Computed values

## Hf2ZrSnS8 (P2/m, #10)
BEEF-vdW results
remark: doubtful: it includes the strain energy of another functional's geometry
relative energy E_rel (reference: P2 ordering): -0.922 meV atom⁻¹